First-principles data

Cd on the Ag site (CdAg) in Heusler SnAg<sub>2</sub>Li (25% Cd-doped) was studied in DFT (PBE), where its average distance from the impurity site to the 8 nearest atoms equals 2.994 Å and its relative change in mean atomic volume equals 4.816 %.

Cu on the Pb site (CuPb) (site 2 of 2) in Ti<sub>2</sub>ZrPb<sub>3</sub>O<sub>9</sub> (Pmm2) (1/6 substitution) was studied in DFT (PBEsol) (remark: doubtful: the result may have an error that comes from the set-up or the analysis), where its average distance from the impurity site to the 8 nearest atoms equals 2.410 Å.